When C16H10ClNO2 in P-1, no. 2 is calculated with r2SCAN+rVV10, the energy separation between the two highest valence bands is 0.08 eV.
When Y2Te3 in C2/m is calculated with r2SCAN+rVV10, the energy separation between the two highest valence bands is 0.00 eV.